Simulation summary

Compound, Symmetry, Case, Functional, Remark, Result
Pt5Mo, "Cmmm, no. 65", using the FePt5 cell parameters, r2SCAN meta-GGA, -, density of states N(E) averaged over approximately EF ± 0.2 eV 1.020 states/eV per atom
Al5As3Bi2, "R3m, no. 160", -, WC, -, calculated bandgap 0.0 eV
Sn2CdSe2Te, "P3m1, no. 156", ε_biax = +1.5% in the (0001) plane, r2SCAN-L, -, energy difference ΔE with respect to the unstrained lattice 2.859 meV per atom; average of the two in-plane principal stresses (tension taken as positive) 1.031 GPa
Ta2ZrVGe2, "I4mm, no. 107", -, r2SCAN-L, -, atomic volume 18 Å^3/atom
Zn3HgBe2O6, "P3m1, no. 156", -, HSE06 hybrid DFT, -, calculated minimum direct band gap 1.195 eV; hole eff. mass (directional harmonic avg.) 1.005 m_e
In4C2SSe, "I-4, no. 82", -, PET-OMAD-S (machine-learned potential), -, "elastic constant C44 50.76 GPa; Poisson's ratio (Voigt–Reuss–Hill average) 0.301; isotropic aggregate VP 4.636 km/s; speed of sound (shear waves, polycrystal) 2.474 km/s; θD from elastic constants 297.5 K"
CaClI, C2/m, at 1.5 GPa, HSE06+D3, without LO-TO splitting, highest phonon wavenumber at q = 0 (without LO–TO splitting) 251 cm⁻¹
Cd3BeTe4, "Pmm2, no. 25", -, DFT (PBEsol), -, "minimum optical phonon frequency ω_min at the Γ point (imaginary modes negative) 31.50 cm⁻¹; lattice thermal conductivity at 300 K, averaged over x, y and z 4.182 W m⁻¹ K⁻¹; Tr(κL)/3 at 300 K with zero isotopic mass variance 4.251 W m⁻¹ K⁻¹"